Computed values

Task: estimate the RPBE on rescaled PBEsol geometries result for a free-standing (100) slab, 0.69 nm thick, of cubic Ni (Fm-3m) (4 atomic layers thick, [011] transport direction, T = 300 K) (remark: not checked against measurements).
Answer: width-normalized ballistic conductance at ΔE_F = -0.2 eV 14.4 G₀/nm, width-normalized ballistic conductance at ΔE_F = -0.1 eV 15.7 G₀/nm, width-normalized ballistic conductance at ΔE_F = +0.1 eV 13.3 G₀/nm and width-normalized ballistic conductance at ΔE_F = +0.2 eV 12.4 G₀/nm

Task: estimate the PBEsol + non-self-consistent spin-orbit coupling on rescaled r2SCAN geometries result for a free-standing (110) slab, 0.85 nm thick, of cubic Os-Al compound OsAl (Pm-3m) (4 atomic layers thick, [001] transport direction, T = 300 K) (remark: not checked against measurements).
Answer: width-normalized ballistic conductance at ΔE_F = -0.2 eV 11.1 G₀/nm, width-normalized ballistic conductance at ΔE_F = -0.1 eV 10.7 G₀/nm, width-normalized ballistic conductance at ΔE_F = +0.1 eV 11.2 G₀/nm and width-normalized ballistic conductance at ΔE_F = +0.2 eV 10.5 G₀/nm

Task: estimate the RPBE on rescaled r2SCAN geometries result for a free-standing (11-20) slab, 1.13 nm thick, of hexagonal molybdenum phosphide MoP (P-6m2) (7 atomic layers thick, top surface covered by an ordered oxygen overlayer at 5.6 atoms nm⁻², T = 300 K, current ∥ [1-100]) (remark: not checked against measurements; functionals differ widely on its moments).
Answer: width-normalized ballistic conductance at ΔE_F = -0.2 eV 4.53 G₀/nm, width-normalized ballistic conductance at ΔE_F = -0.1 eV 4.12 G₀/nm, width-normalized ballistic conductance at ΔE_F = +0.1 eV 3.62 G₀/nm and width-normalized ballistic conductance at ΔE_F = +0.2 eV 3.54 G₀/nm

Task: estimate the PBEsol + non-self-consistent spin-orbit coupling on rescaled r2SCAN geometries result for a free-standing (0001) slab, 0.65 nm thick, of hexagonal Os (P63/mmc) (3 atomic layers thick, top surface covered by an ordered hydrogen overlayer at 7.7 atoms nm⁻², T = 300 K, current ∥ [11-20]) (remark: not checked against measurements).
Answer: G_ball/W 9.64 G₀/nm, specific ballistic conductance G_b/A 1.16 ×10¹⁵ S/m², ratio of ballistic conductance per cross-sectional area to that of the bulk 1.03, conductivity relative to bulk at the same constant relaxation time 0.737 and ballistic conductance ratio G/G_clean (same crystallographic direction) 0.795

Q: What does r2SCAN meta-GGA give for a free-standing (010) slab, 1.45 nm thick, of orthorhombic platinum silicide PtSi (Pnma) (8 atomic layers thick, [001] transport direction, T = 300 K) (remark: not checked against measurements)?
A: The G_ball/W is 6.27 G₀/nm, the specific ballistic conductance G_b/A is 0.336 ×10¹⁵ S/m², the ratio of ballistic conductance per cross-sectional area to that of the bulk is 0.860 and the conductivity relative to bulk at the same constant relaxation time is 0.480.

Q: What does RPBE on rescaled r2SCAN geometries give for a free-standing (10-10) slab, 1.17 nm thick, of trigonal Pt-Al compound Pt2Al3 (P-3m1) (conduction along [0001] at 300 K, 10 layers of atoms, each face ending in aluminum) (remark: not checked against measurements)?
A: The G_ball/W is 3.60 G₀/nm, the specific ballistic conductance G_b/A is 0.236 ×10¹⁵ S/m², the ratio of ballistic conductance per cross-sectional area to that of the bulk is 0.731 and the conductivity relative to bulk at the same constant relaxation time is 0.583.

Task: estimate the r2SCAN meta-GGA result for a free-standing 1.48 nm thick (0001) film of VSi2 (P6222) (7 atomic layers, 300 K, current along [11-20]) (remark: not checked against measurements; magnetic here, unlike the bulk, perhaps spuriously).
Answer: width-normalized ballistic conductance at ΔE_F = -0.2 eV 4.78 G₀/nm, width-normalized ballistic conductance at ΔE_F = -0.1 eV 5.44 G₀/nm, width-normalized ballistic conductance at ΔE_F = +0.1 eV 5.22 G₀/nm and width-normalized ballistic conductance at ΔE_F = +0.2 eV 5.97 G₀/nm

Task: estimate the r2SCAN meta-GGA result for a free-standing (101) slab, 1.16 nm thick, of tetragonal Al-Hf compound Al3Hf (I4/mmm) (D0_22, 13-layer slab, both surfaces Al-terminated, cleavage plane 0.90 Å above the next Al plane, T = 300 K, transport along [1-1-1]) (remark: not checked against measurements; partly reconstructed from the ideal cut).
Answer: G_ball/W 5.18 G₀/nm, specific ballistic conductance G_b/A 0.345 ×10¹⁵ S/m², ratio of ballistic conductance per cross-sectional area to that of the bulk 0.711 and conductivity relative to bulk at the same constant relaxation time 0.564

Q: What does PBEsol + non-self-consistent spin-orbit coupling on rescaled r2SCAN geometries give for a free-standing (110) slab, 1.14 nm thick, of tetragonal tungsten silicide WSi2 (I4/mmm) (5 atomic layers thick, top surface covered by an ordered nitrogen overlayer at 5.6 atoms nm⁻², T = 300 K, current ∥ [1-10]) (remark: not checked against measurements)?
A: The G_ball/W is 6.41 G₀/nm, the specific ballistic conductance G_b/A is 0.438 ×10¹⁵ S/m², the ratio of ballistic conductance per cross-sectional area to that of the bulk is 3.32, the conductivity relative to bulk at the same constant relaxation time is 1.35 and the ballistic conductance ratio G/G_clean (same crystallographic direction) is 1.02.

Q: What does PBEsol on rescaled r2SCAN geometries give for a free-standing (0001) slab, 0.93 nm thick, of hexagonal Ti (P63/mmc) (4 atomic layers thick, [11-20] transport direction, T = 300 K) (remark: not checked against measurements; the relaxation wasn't fully converged; functionals differ widely on its moments)?
A: The width-normalized ballistic conductance at ΔE_F = -0.2 eV is 11.1 G₀/nm, the width-normalized ballistic conductance at ΔE_F = -0.1 eV is 11.8 G₀/nm, the width-normalized ballistic conductance at ΔE_F = +0.1 eV is 11.7 G₀/nm and the width-normalized ballistic conductance at ΔE_F = +0.2 eV is 12.0 G₀/nm.

Task: estimate the RPBE on rescaled r2SCAN geometries result for a free-standing (100) slab, 1.28 nm thick, of orthorhombic nickel silicide NiSi (Pnma) (20-atomic-layer slab, both surfaces Si-terminated, unrelaxed spacing of 0.87 Å to the subsurface Ni layer, ordered F adlayer (5.4 atoms/nm²) on the top surface, T = 300 K, transport along [001]) (remark: not checked against measurements).
Answer: width-normalized ballistic conductance at ΔE_F = -0.2 eV 4.83 G₀/nm, width-normalized ballistic conductance at ΔE_F = -0.1 eV 5.11 G₀/nm, width-normalized ballistic conductance at ΔE_F = +0.1 eV 6.00 G₀/nm and width-normalized ballistic conductance at ΔE_F = +0.2 eV 6.52 G₀/nm

Task: estimate the r2SCAN meta-GGA result for a free-standing (112) slab, 1.22 nm thick, of tetragonal platinum silicide Pt2Si (I4/mmm) (6 atomic layers thick, [1-10] transport direction, T = 300 K) (remark: not checked against measurements).
Answer: width-normalized ballistic conductance at ΔE_F = -0.2 eV 7.02 G₀/nm, width-normalized ballistic conductance at ΔE_F = -0.1 eV 7.07 G₀/nm, width-normalized ballistic conductance at ΔE_F = +0.1 eV 6.06 G₀/nm and width-normalized ballistic conductance at ΔE_F = +0.2 eV 6.56 G₀/nm

Task: estimate the DFT (PBEsol) result for a free-standing 1.7 nm thick (10-10) film of Co (P63/mmc) (16 atomic layers, both faces Co-terminated and cut 0.71 Å above the next layer, 300 K, current along [1-210]) (remark: not checked against measurements).
Answer: width-normalized ballistic conductance at ΔE_F = -0.2 eV 24.8 G₀/nm, width-normalized ballistic conductance at ΔE_F = -0.1 eV 24.8 G₀/nm, width-normalized ballistic conductance at ΔE_F = +0.1 eV 25.4 G₀/nm and width-normalized ballistic conductance at ΔE_F = +0.2 eV 25.9 G₀/nm

Task: estimate the r2SCAN meta-GGA result for a free-standing (110) slab, 1.16 nm thick, of cubic Al-Sc compound Al2Sc (Fd-3m) (conduction along [1-10] at 300 K, 9 layers of atoms, each face ending in aluminum) (remark: not checked against measurements).
Answer: G_ball/W 6.34 G₀/nm, specific ballistic conductance G_b/A 0.424 ×10¹⁵ S/m², ratio of ballistic conductance per cross-sectional area to that of the bulk 0.780 and conductivity relative to bulk at the same constant relaxation time 0.699

Q: What does PBEsol on rescaled r2SCAN geometries give for a free-standing (0001) slab, 2.99 nm thick, of trigonal Cu-Al compound Cu2Al3 (P-3m1) (30-atomic-layer slab, both surfaces Al-terminated, unrelaxed spacing of 0.95 Å to the subsurface Cu layer, T = 300 K, transport along [11-20]) (remark: not checked against measurements; run without spin, though it may be magnetic)?
A: The width-normalized ballistic conductance at ΔE_F = -0.2 eV is 21.4 G₀/nm, the width-normalized ballistic conductance at ΔE_F = -0.1 eV is 22.2 G₀/nm, the width-normalized ballistic conductance at ΔE_F = +0.1 eV is 20.9 G₀/nm and the width-normalized ballistic conductance at ΔE_F = +0.2 eV is 20.0 G₀/nm.

Task: estimate the r2SCAN meta-GGA result for a free-standing (0001) slab, 1.12 nm thick, of hexagonal Re (P63/mmc) (5 atomic layers thick, [1-100] transport direction, T = 300 K) (remark: not checked against measurements).
Answer: width-normalized ballistic conductance at ΔE_F = -0.2 eV 16.7 G₀/nm, width-normalized ballistic conductance at ΔE_F = -0.1 eV 17.7 G₀/nm, width-normalized ballistic conductance at ΔE_F = +0.1 eV 18.2 G₀/nm and width-normalized ballistic conductance at ΔE_F = +0.2 eV 18.4 G₀/nm

Q: What does PBEsol + non-self-consistent spin-orbit coupling on rescaled r2SCAN geometries give for a free-standing (110) slab, 2.29 nm thick, of cubic osmium silicide OsSi (Pm-3m) (11 atomic layers thick, [1-10] transport direction, T = 300 K) (remark: not checked against measurements)?
A: The G_ball/W is 9.89 G₀/nm, the specific ballistic conductance G_b/A is 0.335 ×10¹⁵ S/m², the ratio of ballistic conductance per cross-sectional area to that of the bulk is 0.980 and the conductivity relative to bulk at the same constant relaxation time is 0.506.

Task: estimate the PBEsol on rescaled r2SCAN geometries result for a free-standing (001) slab, 1.75 nm thick, of orthorhombic titanium silicide TiSi (Pnma) (atomic layers: 28, termination: Si/Ti on both faces, cut 1.13 Å above the next Si/Ti layer, temperature: 300 K, transport direction: [010]) (remark: not checked against measurements).
Answer: G_ball/W 5.89 G₀/nm, specific ballistic conductance G_b/A 0.263 ×10¹⁵ S/m², ratio of ballistic conductance per cross-sectional area to that of the bulk 1.00 and conductivity relative to bulk at the same constant relaxation time 0.624

Task: estimate the r2SCAN meta-GGA result for a free-standing 2.95 nm thick (001) film of NbAs (I41md) (20 atomic layers, unlike faces with the top one Nb-terminated, with 8.3 N atoms/nm² adsorbed in an ordered layer on the top face, 300 K, current along the more conductive in-plane <100> axis) (remark: not checked against measurements).
Answer: G_ball/W 8.15 G₀/nm, specific ballistic conductance G_b/A 0.214 ×10¹⁵ S/m², ratio of ballistic conductance per cross-sectional area to that of the bulk 4.25 and conductivity relative to bulk at the same constant relaxation time 3.57

Task: estimate the r2SCAN meta-GGA result for a free-standing 1 nm thick (11-20) film of Ni2Al3 (P-3m1) (5 atomic layers, 300 K, current along [0001]) (remark: not checked against measurements).
Answer: width-normalized ballistic conductance at ΔE_F = -0.2 eV 8.32 G₀/nm, width-normalized ballistic conductance at ΔE_F = -0.1 eV 7.73 G₀/nm, width-normalized ballistic conductance at ΔE_F = +0.1 eV 6.46 G₀/nm and width-normalized ballistic conductance at ΔE_F = +0.2 eV 6.49 G₀/nm

Q: What does PBEsol on rescaled r2SCAN geometries give for a free-standing (0001) slab, 2.2 nm thick, of hexagonal niobium silicide NbSi2 (P6222) (10 atomic layers thick, [11-20] transport direction, T = 300 K) (remark: not checked against measurements)?
A: The width-normalized ballistic conductance at ΔE_F = -0.2 eV is 10.2 G₀/nm, the width-normalized ballistic conductance at ΔE_F = -0.1 eV is 10.8 G₀/nm, the width-normalized ballistic conductance at ΔE_F = +0.1 eV is 10.3 G₀/nm and the width-normalized ballistic conductance at ΔE_F = +0.2 eV is 9.71 G₀/nm.

Q: What does PBEsol on rescaled r2SCAN geometries give for a free-standing (100) slab, 1.84 nm thick, of tetragonal niobium phosphide NbP (I41md) (11 atomic layers thick, [001] transport direction, T = 300 K) (remark: not checked against measurements; functionals differ widely on its moments; very sensitive to the Fermi level)?
A: The width-normalized ballistic conductance at ΔE_F = -0.2 eV is 2.45 G₀/nm, the width-normalized ballistic conductance at ΔE_F = -0.1 eV is 2.46 G₀/nm, the width-normalized ballistic conductance at ΔE_F = +0.1 eV is 2.58 G₀/nm and the width-normalized ballistic conductance at ΔE_F = +0.2 eV is 3.78 G₀/nm.

Task: estimate the PBEsol on rescaled r2SCAN geometries result for a free-standing (111) slab, 5.12 nm thick, of cubic Ir (Fm-3m) (23 atomic layers thick, [1-21] transport direction, T = 300 K) (remark: not checked against measurements).
Answer: G_ball/W 111 G₀/nm, specific ballistic conductance G_b/A 1.69 ×10¹⁵ S/m², ratio of ballistic conductance per cross-sectional area to that of the bulk 0.835 and conductivity relative to bulk at the same constant relaxation time 0.744

Task: estimate the RPBE on rescaled r2SCAN geometries result for a free-standing (111) slab, 1.73 nm thick, of cubic Au-Al compound AuAl2 (Fm-3m) (15-atomic-layer slab, both surfaces Al-terminated, unrelaxed spacing of 0.87 Å to the subsurface Au layer, T = 300 K, transport along [1-21]) (remark: not checked against measurements).
Answer: G_ball/W 14.2 G₀/nm, specific ballistic conductance G_b/A 0.626 ×10¹⁵ S/m², ratio of ballistic conductance per cross-sectional area to that of the bulk 0.859 and conductivity relative to bulk at the same constant relaxation time 0.689

Task: estimate the PBEsol + non-self-consistent spin-orbit coupling on rescaled r2SCAN geometries result for a free-standing (110) slab, 0.47 nm thick, of orthorhombic hafnium silicide HfSi2 (Cmcm) (8 atomic planes, both surfaces truncated at the Si plane 0.38 Å above the next Si plane, current in the [001] direction at 300 K) (remark: not checked against measurements).
Answer: width-normalized ballistic conductance at ΔE_F = -0.2 eV 3.61 G₀/nm, width-normalized ballistic conductance at ΔE_F = -0.1 eV 3.87 G₀/nm, width-normalized ballistic conductance at ΔE_F = +0.1 eV 5.11 G₀/nm and width-normalized ballistic conductance at ΔE_F = +0.2 eV 4.94 G₀/nm

Task: estimate the RPBE on rescaled r2SCAN geometries result for a free-standing (111) slab, 0.76 nm thick, of cubic cobalt silicide CoSi (P213) (12 atomic layers, inequivalent faces, top face Co-terminated and cut 0.71 Å above the next Si layer, ordered O overlayer of 3 atoms/nm² on the top face, T = 300 K, transport along [10-1]) (remark: not checked against measurements; functionals differ widely on its moments).
Answer: G_ball/W 1.80 G₀/nm, specific ballistic conductance G_b/A 0.181 ×10¹⁵ S/m², ratio of ballistic conductance per cross-sectional area to that of the bulk 2.39, conductivity relative to bulk at the same constant relaxation time 1.77, majority-spin fraction of the ballistic conductance 49 % and ballistic conductance ratio G/G_clean (same crystallographic direction) 0.674

Q: What does RPBE on rescaled r2SCAN geometries give for a free-standing (110) slab, 1.12 nm thick, of cubic W (Im-3m) (5 atomic layers thick, top surface covered by an ordered oxygen overlayer at 7 atoms nm⁻², T = 300 K, current ∥ [001]) (remark: not checked against measurements)?
A: The width-normalized ballistic conductance at ΔE_F = -0.2 eV is 11.1 G₀/nm, the width-normalized ballistic conductance at ΔE_F = -0.1 eV is 10.7 G₀/nm, the width-normalized ballistic conductance at ΔE_F = +0.1 eV is 12.0 G₀/nm and the width-normalized ballistic conductance at ΔE_F = +0.2 eV is 11.6 G₀/nm.

Q: What does PBEsol + non-self-consistent spin-orbit coupling on rescaled r2SCAN geometries give for a free-standing 3.04 nm thick (112) film of TaP (I41md) (28 atomic layers, unlike faces with the top one Ta-terminated, 300 K, current along [1-10]) (remark: not checked against measurements; functionals differ widely on its moments)?
A: The width-normalized ballistic conductance at ΔE_F = -0.2 eV is 3.63 G₀/nm, the width-normalized ballistic conductance at ΔE_F = -0.1 eV is 4.27 G₀/nm, the width-normalized ballistic conductance at ΔE_F = +0.1 eV is 3.62 G₀/nm and the width-normalized ballistic conductance at ΔE_F = +0.2 eV is 4.37 G₀/nm.

Q: What does PBEsol + non-self-consistent spin-orbit coupling on rescaled r2SCAN geometries give for a free-standing (111) slab, 1.19 nm thick, of cubic Au (Fm-3m) (5 atomic layers thick, top surface covered by an ordered hydrogen overlayer at 6.8 atoms nm⁻², T = 300 K, current ∥ [1-21]) (remark: not checked against measurements)?
A: The width-normalized ballistic conductance at ΔE_F = -0.2 eV is 10.7 G₀/nm, the width-normalized ballistic conductance at ΔE_F = -0.1 eV is 10.2 G₀/nm, the width-normalized ballistic conductance at ΔE_F = +0.1 eV is 10.5 G₀/nm and the width-normalized ballistic conductance at ΔE_F = +0.2 eV is 11.1 G₀/nm.

Task: estimate the RPBE on rescaled r2SCAN geometries result for a free-standing 1.18 nm thick (111) film of Mo (Im-3m) (13 atomic layers, 300 K, current along [1-21]) (remark: not checked against measurements).
Answer: width-normalized ballistic conductance at ΔE_F = +0.1 eV 6.36 G₀/nm

Q: What does PBEsol on rescaled r2SCAN geometries give for a free-standing (111) slab, 3.08 nm thick, of cubic Rh (Fm-3m) (14 atomic layers thick, top surface covered by an ordered oxygen overlayer at 8 atoms nm⁻², T = 300 K, current ∥ [1-21]) (remark: not checked against measurements)?
A: The width-normalized ballistic conductance at ΔE_F = -0.2 eV is 64.8 G₀/nm, the width-normalized ballistic conductance at ΔE_F = -0.1 eV is 64.9 G₀/nm, the width-normalized ballistic conductance at ΔE_F = +0.1 eV is 61.8 G₀/nm and the width-normalized ballistic conductance at ΔE_F = +0.2 eV is 62.6 G₀/nm.

Task: estimate the PBEsol + non-self-consistent spin-orbit coupling on rescaled r2SCAN geometries result for a free-standing 0.86 nm thick (010) film of PdSi (Pnma) (5 atomic layers, 300 K, current along [100]) (remark: not checked against measurements).
Answer: width-normalized ballistic conductance at ΔE_F = -0.2 eV 5.74 G₀/nm, width-normalized ballistic conductance at ΔE_F = -0.1 eV 5.60 G₀/nm, width-normalized ballistic conductance at ΔE_F = +0.1 eV 4.93 G₀/nm and width-normalized ballistic conductance at ΔE_F = +0.2 eV 4.18 G₀/nm